formula, system, functional, remark, mixing enthalpy ΔH_mix with respect to VSnSe4 and VSnS4 in the same 2D structure [meV atom⁻¹]
S2Se2SnV, two-dimensional (2D) nanosheet, PBEsol, doubtful: the cell and its end members may not have kept one structure, -4.903